Calculated properties

crystal, system, theory, remark, etch product desorption energy [eV]
fluorinated monoclinic ZrO2(-111) surface at a F coverage of 18.0 nm⁻², "reaction ZrH* + 3 F* → Zr vacancy + ZrHF3(g) at a top Zr atom (originally bonded to 6 F; already out on the surface, 6.4 Å from its lattice site), rebuilt surface geometry, in-plane cell area 1.33 nm²", r2SCAN+rVV10, "not checked against measurements; includes a rearrangement of the surface; the surface has many rebuilt forms, and lower ones may exist; the surface is metastable, as it has a lower form", 2.74
sixfold-coordinated site on the α-AlF3 (01-12) surface, "reaction Al(C2H5)* + 2 F* → Al vacancy + AlF2(C2H5)(g) at a top Al atom (originally bonded to 6 F), periodic surface cell, 1.92 nm² in area", r2SCAN+rVV10, not checked against measurements, 5.43
beta-ZrF4 (100), "reaction Zr(CH3CN)2* + 4 F* → Zr vacancy + ZrF4(CH3CN)2(g) at a top Zr atom (originally bonded to 6 F), periodic surface cell, 1.54 nm² in area", HSE06-D3(BJ)//r2SCAN+rVV10, not checked against measurements, 4.29